Calculations on Th2GeO6 (space group I41/acd) with r2SCAN yield a net magnetic moment μ of 0.00 Bohr magnetons per atom.

With r²SCAN+rVV10, we obtain for metaboric acid (space group P32, No. 145) a net magnetic moment μ of 0.00 Bohr magnetons per atom.

Calculations on NaSrTaS4 (space group I-4) with r²SCANh yield a net magnetic moment μ of 0.00 Bohr magnetons per atom.

Calculations on AsNa3Se3 (space group P213, No. 198) with r²SCAN+rVV10 yield a net magnetic moment μ of 0.00 Bohr magnetons per atom.

Calculations on Zn2PdO4 (space group Imma) with r2SCAN yield a net magnetic moment μ of 0.00 Bohr magnetons per atom.

Calculations on orthorhombic sodium perchlorate (space group Cmcm, No. 63) with optB86b-vdW yield a net magnetic moment μ of 0.00 Bohr magnetons per atom.

With r²SCAN+rVV10, we obtain for Tl2Ag2SnS4 (space group Ibam) a net magnetic moment μ of 0.00 Bohr magnetons per atom.

With PBE, we obtain for SrSi2O2N2 (space group P21) a net magnetic moment μ of 0.00 Bohr magnetons per atom.

With PBE, we obtain for Er3NiPd2Sn3 (space group P-62m, No. 189) (remark: 4f moments left out) a net magnetic moment μ of 0.00 Bohr magnetons per atom.

Calculations on Ni3Pb2S2 (space group R-3m) with r2SCAN yield a net magnetic moment μ of 0.00 Bohr magnetons per atom.

Calculations on B2InO6Rh (space group R-3, No. 148) with r²SCAN+rVV10 yield a net magnetic moment μ of 0.00 Bohr magnetons per atom.

Calculations on CsVMoCl6 (space group P3m1) with r²SCAN+U yield a net magnetic moment μ of 0.67 Bohr magnetons per atom.